Compound  Symmetry  Method  Result
Ba2H2O  Pnma  diffusion Monte Carlo on cohesion (with LDA's fixed nodes)  diffusion Monte Carlo cohesive energy 3.54 eV/atom
LiCaF3  R3c  PBE0  calculated VBM–CBM gap 10.23 eV
NiTa2Se2S3  C2/m  r²SCAN+rVV10  ΔHf -0.92 eV/atom
U  Cmcm  r²SCAN  ΔHf 0.00 eV/atom
Tl2NiCoCl6  P21/m  r²SCAN+U+rVV10  ΔHf -1.10 eV/atom
SrCaIn4P4  P-3m1, no. 164  HSEsol  calculated smallest direct band-gap energy Eg,dir 1.19 eV; density 4.76 g/cc; energy relative to competing phases 1 meV per atom
BiAs3  R-3m  r²SCAN+rVV10  cell volume per atom 26.2 Å^3/atom
AgZrF6  P-1, no. 2  r²SCAN  site magnetic moment (max.) 0.63 μB; magnetization 0.00 T; energy gain of the FM state over the most stable alternative spin configuration -4 meV per magnetic atom
SiO2  I-4m2  GGA-PBE  net magnetization 0.00 μ_B/atom
Al(HF2)F2  P21/c, no. 14  HSE  calculated smallest direct band-gap energy Eg,dir 10.42 eV
SrPbLu2O6  P21, no. 4  r²SCAN  density 8.91 g/cc; energy relative to competing phases 63 meV per atom; cohesive energy 5.87 eV/atom
YbPt  Pm-3m, no. 221  GGA-PBE  bulk elastic modulus 90 GPa
MgHfO3  R3c, no. 161  PBE0  calculated smallest direct band-gap energy Eg,dir 7.66 eV; density 7.32 g/cc; energy relative to competing phases 30 meV per atom
SrTiGeO5  Cc  r²SCAN  bulk elastic modulus 114 GPa
BaSrF4  R-3m, no. 166  vdW-DF3-opt2  cell volume per atom 17.9 Å^3/atom
L10 PtZn  -  r²SCAN  bulk elastic modulus 198 GPa